{"compound": "NiAu3", "space_group": "P4/nmm", "method": "r²SCAN", "mass per unit volume [g/cm^3]": 17.06, "decomposition energy ΔEd (compound minus competing phases) [meV per atom]": 44, "atomisation energy per atom [eV atom⁻¹]": 3.69, "electronic DOS g(EF) [per eV per atom]": 0.54}
{"compound": "KNaHgSn", "space_group": "P21/m", "method": "r²SCAN+rVV10", "modulus of rigidity (G) [GPa]": 11, "modulus of elasticity [GPa]": 27}